DFT-r2SCAN gives Cd2Hg8Se3S5Te2 (space group C2) an alloy formation enthalpy from the I4̄m2 parent compounds CdHg₄Se₄Te and CdHg₄S₄Te of 9.933 meV/atom.